We ran MS0 on Na2AlF5 (P4/mmm) and found that its formation energy is -3.2 eV per atom.

When NaCrTiS4 (Cm) (under 10 GPa) is calculated with PBEsol+SOC, the largest spin moment on one atom is 2.620 μB and the largest orbital moment on one atom, in size is 0.016 μB.

When ZnGeAsSb (Cc) is calculated with PET-MAD-S 1.6 (machine-learned potential), the volume is 25 Å³ per atom.

We ran r2SCAN+D3(BJ) on NbTaS3Te (P3m1) (on the lattice of NbVS3Te) and found that its density of states within about 0.2 eV of the Fermi level is 0.896 states/eV per atom.

We ran PBEsol on TiRuFeGe (F-43m) and found that its shear modulus (Hill average) is 120.2 GPa, its Young's modulus (Hill average) is 309.1 GPa, its elastic constant C11 is 407.3 GPa, its elastic constant C12 is 156.9 GPa, its elastic constant C44 is 117.0 GPa and its Poisson's ratio (Hill average) is 0.286.

We ran PBEsol on SiC3N4 (Pm) and found that its volume is 7 Å³ per atom.

When HfAgGa2 (P4/mmm) (lattice parameters set to NbAgGa2 values) is calculated with r2SCAN, the resistivity from phonons at 300 K (in the basal plane) is 15.25 μΩ cm, the resistivity from phonons at 300 K (along c) is 9.210 μΩ cm, the electron-phonon coupling constant λ is 0.319 and the electrons' mean free path at 300 K is 12.08 nm.

We ran MACE-MPA-0 (machine-learned potential) on ordered InSe0.5S0.5 (R3m) and found that its formation energy is -0.4 eV per atom.